Compound; Space group; Case; Functional; Calculated band gap [eV]; experiment
Zr6Hf2ON; #123; ordered, space group P4/mmm, 67% unlike pairs; PBEsol; 0.00; -
GaAlIn2Se6; #160; uniaxially strained by -1.5% along [11-20]; HSE06+D3(BJ); 1.40; -
Nb3Ta4; #191; -; PBEsol+DMFT; 0.00; -
HfZrSn2S8; C2/m; -2.4% biaxial strain in the (001) plane; HSE06@PBE; 1.08; -
GaTlLi2Se4; #39; -; PBEsol+D3; 0.78; -
NaTaF6; R-3m; -; PBEsol; 6.17; -
Mn4WTi5; #123; pressurized to 8 GPa; TASK; 0.00; -
AsSeF; P21; -; LDA; 0.83; -
strontium oxide (SrO); #194; (11-20)-plane biaxial strain: +2%; WC; 2.85; unstrained SrO (NaCl type, Fm-3m): band gap 6.0 eV (approximate)
HfAu2Cs2Se4; #21; -; HSE06; 1.86; -
NiCoRu; #156; -; v2-sregTM; 0.00; -
Y2Mo2O7; Fd-3m; +1.6% uniaxial strain along [001]; optPBE-vdW; 0.00; -
CoPt2Sc; #123; -; PBEsol+DMFT; 0.00; -
Hg2Zn2SSe3; #160; -; BEEF-vdW; 0.00; -
Li3LaAs2; P-3m1; -; HSE12; 1.01; -
BiInAu2; #123; -; HSE06; 0.00; -
δ-Sb2Te; -; uniaxially strained by -3% along [11-20]; OFR2; 0.00; -
Co4Pt5Cu; P4/mmm; +3% biaxial strain in the (001) plane, other dimensions held; LDA; 0.00; -
Cu3LaO4; #223; pressurized to 4 GPa; HSEsol+SOC; 0.00; -
CsY2TlTe4; P-6m2; -; HSE12; 1.91; -
FeAuClBr3; #1; -; HSE06; 1.95; -
copper(III) fluoride (CuF3); #12; -; HSE06+D3(BJ); 3.24; -
PbInScBr6; #149; -; r2SCAN; 2.73; -
cubic CsPbCl3; Pm-3m; -2% biaxial strain in the (001) plane; GW (G0W0 from LDA); 2.82; -